At the r²SCAN molecular dynamics level, a recoiling Te atom in Sb$_2$Te$_3$ (tetradymite-type host, struck atom bonded to 6 Sb, 140-atom supercell, 0 K, lattice from r2SCAN+rVV10, kick about 3° from [10$\bar{1}$0], 36° from a neighbour bond, straight-line path 1.9 Å from the Sb atom 2.6 Å ahead, one MD trajectory after a 10.9 eV recoil) shows a kinetic energy of the primary knock-on atom at 7.97 fs of 10.68 eV, a kinetic energy of the primary knock-on atom at 10.77 fs of 10.49 eV, a kinetic energy of the primary knock-on atom at 16.45 fs of 9.92 eV, a kinetic energy of the primary knock-on atom at 25.37 fs of 8.45 eV, a kinetic energy of the primary knock-on atom at 35.23 fs of 6.35 eV and a kinetic energy of the primary knock-on atom at 55.64 fs of 3.71 eV.